Crystal & Space group & Case & Functional & Surface energy [J/m2] \\
\hline
FeSiAsP & Pnma & (111) surface plane, no spin & r²SCAN & 1.37 \\
Hf$_{3}$MoN$_{4}$ & Pm-3m & (310) surface plane & r²SCAN & 1.91 \\
TaMnCoAl & F-43m & (110) surface plane, no spin & r²SCAN & 3.01 \\
Ti$_{7}$Ni$_{3}$Pt$_{6}$N$_{3}$ & Pm-3m & (111) surface plane, no spin & GGA-PBEsol & 2.29 \\